* BaMn2Ge2 (I4/mmm): optB88-vdW net magnetic moment μ 0.84 μ_B/atom
* orthorhombic InSc₅N₆ (Pmmm): SevenNet-0 (machine-learned potential) Hill shear modulus 98.22 GPa, Hill-averaged Young's modulus 250.8 GPa, Poisson's ratio (Hill) 0.277, isotropic aggregate VP 7.971 km/s, transverse sound velocity vt of the polycrystalline aggregate 4.429 km/s, Debye temperature ΘD from the average sound velocity 646.8 K
* tetragonal Mo₅TiSi₄ (P4/mmm): r²SCAN+D3(BJ)-ATM volume 14.2 Å³ per atom
* tetragonal Al₇ZnBa₂ (P4̄m2): HSE03 computed energy gap 0.00 eV
* tetragonal AlFeCo₂ (P4/mmm): DFT (PBEsol) min. optical phonon freq. at Γ (imag. as negative) 162.4 1/cm
* MoB2 (Pmmn): r2SCAN meta-GGA DOS near EF (about ±0.2 eV) 0.191 states/eV per atom, Drude plasma energy ħω_p averaged over directions 4.046 eV, bulk resistivity × MFP, directional mean 19.11 10⁻¹⁶ Ω m²
* trigonal W₂VTa₃C₃ (P3m1): r2SCAN meta-GGA DOS near EF (about ±0.2 eV) 0.381 states/eV per atom
* rock-salt NaCl (Fm-3m), +1.6% biaxial strain in the (110) plane: G0W0+BSE Eb (lowest direct exciton) 0.859 eV, optical gap (lowest bright exciton) 7.100 eV, n(589 nm) with excitonic effects 1.662; vs experiment: unstrained NaCl (Fm-3m): exciton binding energy 0.9 eV (Frenkel exciton, gap minus lowest exciton energy), refractive index 1.53 (yellow light)
* rhombohedral Sn₂AsPS₆ (R3): r²SCAN+rVV10 computed energy gap 1.41 eV
* tetragonal Pt₅Co (P4/mmm): DFT (PBEsol) formation energy from the elements -0.04 eV/atom
* NaCa2TaO5 (Immm): DFT-LDA formation energy from the elements -3.18 eV/atom
* RbRhS2 (R-3m): M11-L computed energy gap 1.77 eV
* rhombohedral IrNd₆O₁₂ (R3̄): DFT (PBEsol) (remark: doubtful) formation energy from the elements -2.96 eV/atom
* orthorhombic VMgCa₂O₄ (Cmmm): HISS (remark: not the ground state) electron effective mass 0.37 m_e
* Rh3P3I5Br (P31m): rVV10 (remark: without LO-TO splitting) top zone-centre optical mode 407 1/cm
* monoclinic NbScO₄ (C2/m), +1.6% biaxial strain parallel to (001): HSE06 hybrid DFT (remark: without LO-TO splitting) top zone-centre optical mode 880 1/cm